ZnGa2Se2S2 (P1) by DFT (r2SCAN) (remark: signs depend on the cell's orientation) -> lattice-mediated part of the Pockels coefficient r52 0.33 pm/V, lattice-mediated part of the Pockels coefficient r41 0.35 pm/V, lattice-mediated part of the Pockels coefficient r63 0.21 pm/V, lattice-mediated part of the Pockels coefficient r43 0.12 pm/V, lattice-mediated part of the Pockels coefficient r32 0.05 pm/V, lattice-mediated part of the Pockels coefficient r22 0.11 pm/V
SnGe3S4 (Pm) by r2SCAN and r2SCAN+rVV10 (remark: signs depend on the cell's orientation) -> lattice-mediated part of the Pockels coefficient r33 3.27 pm/V, lattice-mediated part of the Pockels coefficient r13 0.79 pm/V, lattice-mediated part of the Pockels coefficient r11 2.06 pm/V, lattice-mediated part of the Pockels coefficient r51 0.46 pm/V, lattice-mediated part of the Pockels coefficient r62 0.57 pm/V, lattice-mediated part of the Pockels coefficient r53 0.38 pm/V
AgZn2AlTe4 (I-42m) by r2SCAN and r2SCAN+rVV10 (remark: signs depend on the cell's orientation) -> lattice-mediated part of the Pockels coefficient r41 0.39 pm/V, lattice-mediated part of the Pockels coefficient r63 0.21 pm/V
TiSnO4 (I41md) by DFT (r2SCAN) (remark: signs depend on the cell's orientation) -> lattice-mediated part of the Pockels coefficient r51 -4.56 pm/V, lattice-mediated part of the Pockels coefficient r13 1.66 pm/V, lattice-mediated part of the Pockels coefficient r33 -1.02 pm/V
BaZn2Ti2O7 (Imm2) by DFT (r2SCAN) (remark: signs depend on the cell's orientation) -> lattice-mediated part of the Pockels coefficient r51 11.2 pm/V, lattice-mediated part of the Pockels coefficient r42 5.00 pm/V, lattice-mediated part of the Pockels coefficient r23 2.53 pm/V, lattice-mediated part of the Pockels coefficient r13 2.61 pm/V, lattice-mediated part of the Pockels coefficient r33 0.15 pm/V
Hf3SiO8 (I-42m) by DFT (r2SCAN) (remark: signs depend on the cell's orientation) -> lattice-mediated part of the Pockels coefficient r41 -1.27 pm/V, lattice-mediated part of the Pockels coefficient r63 -0.76 pm/V
Ag2CdSiTe3S (Cm) by r2SCAN and r2SCAN+rVV10 (remark: signs depend on the cell's orientation) -> lattice-mediated part of the Pockels coefficient r42 -0.67 pm/V, lattice-mediated part of the Pockels coefficient r11 0.59 pm/V, lattice-mediated part of the Pockels coefficient r23 -0.37 pm/V, lattice-mediated part of the Pockels coefficient r13 1.06 pm/V, lattice-mediated part of the Pockels coefficient r51 0.78 pm/V, lattice-mediated part of the Pockels coefficient r31 0.34 pm/V
ZnInGaSe2S2 (C2) by DFT (r2SCAN) (remark: signs depend on the cell's orientation) -> lattice-mediated part of the Pockels coefficient r43 -0.92 pm/V, lattice-mediated part of the Pockels coefficient r61 0.52 pm/V, lattice-mediated part of the Pockels coefficient r32 -0.53 pm/V, lattice-mediated part of the Pockels coefficient r12 0.26 pm/V, lattice-mediated part of the Pockels coefficient r63 -0.14 pm/V, lattice-mediated part of the Pockels coefficient r52 -0.13 pm/V
YScCF2 (P3m1) by DFT (r2SCAN) (remark: signs depend on the cell's orientation) -> lattice-mediated part of the Pockels coefficient r22 -2.14 pm/V, lattice-mediated part of the Pockels coefficient r33 -0.79 pm/V, lattice-mediated part of the Pockels coefficient r51 1.64 pm/V, lattice-mediated part of the Pockels coefficient r13 0.80 pm/V
alpha-boron oxide by DFT (r2SCAN) (remark: signs depend on the cell's orientation) -> lattice-mediated part of the Pockels coefficient r11 0.20 pm/V, lattice-mediated part of the Pockels coefficient r41 -0.28 pm/V
copper(I) sulfide (P43212) by DFT (r2SCAN) (remark: signs depend on the cell's orientation) -> lattice-mediated part of the Pockels coefficient r41 0.34 pm/V